Simulation summary

DFT (LDA) gives Fe<sub>2</sub>Pt<sub>2</sub>PdNi in #8 (uniaxial strain ε = +2.4% along [100]) a calculated band gap of 0.00 eV.
PBE+D3(BJ) gives Al<sub>2</sub>Se<sub>2</sub>Te in #160 a calculated density of 4.961 g/cm3, a mean nearest-neighbour distance of 2.596 angstrom, a lattice parameter along the a axis of 3.734 angstrom, a lattice parameter c of 28.24 angstrom and an average Al-site bond length (6 nearest neighbors) of 2.659 angstrom.